DFT results

H_i in amorphous InGaZnO4 with a low mass density of 5.24 g/cm³, simulation cell of 168 atoms, sample ID 4 by DFT-r2SCAN (remark: a learned potential made the glass; not checked against measurements) → mean energy over all O sites, relative to the most stable form found (charge +1) 0.84 eV, standard deviation of the energy over all O sites (charge +1) 0.35 eV
hydrogen interstitial defect in a-Ga-Zn-O, Ga/Zn = 2/1, simulation cell of 168 atoms, sample ID 3 by DFT-r2SCAN (remark: a learned potential made the glass; not checked against measurements) → mean energy over all O sites, relative to the most stable form found (charge +1) 1.03 eV, standard deviation of the energy over all O sites (charge +1) 0.44 eV
H interstitial in amorphous In-Ga-Zn-O (In:Ga:Zn = 5:1:6), simulation cell of 162 atoms, sample ID 2 by DFT-r2SCAN (remark: a learned potential made the glass; not checked against measurements) → mean energy over all O sites, relative to the most stable form found (charge +1) 0.67 eV, standard deviation of the energy over all O sites (charge +1) 0.37 eV
vacant O site in amorphous In–Ga–Zn oxide (In:Ga:Zn = 2:1:1), simulation cell of 171 atoms, sample ID 7 by DFT-r2SCAN (remark: a learned potential made the glass; not checked against measurements) → mean energy over all O sites, relative to the most stable form found (charge +2, each only locally relaxed) 1.68 eV, standard deviation of the energy over all O sites (charge +2, each only locally relaxed) 0.68 eV
interstitial H in amorphous In-Ga-Zn oxide (In:Ga:Zn = 1:1:2), 162-atom sample no. 8 by DFT-r2SCAN (remark: a learned potential made the glass; not checked against measurements) → mean energy over all O sites, relative to the most stable form found (charge +1) 0.71 eV, standard deviation of the energy over all O sites (charge +1) 0.33 eV
H interstitial in amorphous In-Ga-Zn-O (In:Ga:Zn = 3:1:1), simulation cell of 168 atoms, sample ID 4 by DFT-r2SCAN (remark: a learned potential made the glass; not checked against measurements) → mean energy over all O sites, relative to the most stable form found (charge +1) 0.80 eV, standard deviation of the energy over all O sites (charge +1) 0.39 eV
H interstitial in amorphous In-Ga-Zn-O (In:Ga:Zn = 2:1:3), simulation cell of 162 atoms, sample ID 4 by DFT-r2SCAN (remark: a learned potential made the glass; not checked against measurements) → mean energy over all O sites, relative to the most stable form found (charge +1) 0.90 eV, standard deviation of the energy over all O sites (charge +1) 0.39 eV
interstitial H in amorphous Ga-Zn oxide (Ga:Zn = 1:5), 150-atom sample no. 5 by DFT-r2SCAN (remark: a learned potential made the glass; not checked against measurements) → mean energy over all O sites, relative to the most stable form found (charge +1) 0.81 eV, standard deviation of the energy over all O sites (charge +1) 0.34 eV
an O vacancy in amorphous In2O3, 180-atom sample no. 6 by DFT-r2SCAN (remark: a learned potential made the glass; not checked against measurements) → mean energy over all O sites, relative to the most stable form found (charge +2, each only locally relaxed) 1.11 eV, standard deviation of the energy over all O sites (charge +2, each only locally relaxed) 0.61 eV
H interstitial in amorphous In-Ga-Zn-O (In:Ga:Zn = 4:1:1), simulation cell of 174 atoms, sample ID 3 by DFT-r2SCAN (remark: a learned potential made the glass; not checked against measurements) → mean energy over all O sites, relative to the most stable form found (charge +1) 0.78 eV, standard deviation of the energy over all O sites (charge +1) 0.38 eV
an O vacancy in amorphous In-Ga-Zn oxide (In:Ga:Zn = 10:1:1), 177-atom sample no. 2 by DFT-r2SCAN (remark: a learned potential made the glass; not checked against measurements) → mean energy over all O sites, relative to the most stable form found (charge +2, each only locally relaxed) 1.39 eV, standard deviation of the energy over all O sites (charge +2, each only locally relaxed) 0.64 eV